Calculated properties

According to r2SCAN, GeTe [R3m] (polar rhombohedral structure, in uniaxial strain normal to (10-10), lateral lattice held) has a distance between the Ge-Te neighbours that the load stretches most (at 3.8% tensile strain) of 2.971 Å, a distance between the Ge-Te neighbours that the load stretches most (at 4.5% tensile strain) of 3.046 Å and a distance between the Ge-Te neighbours that the load stretches most (at 6% tensile strain) of 3.141 Å.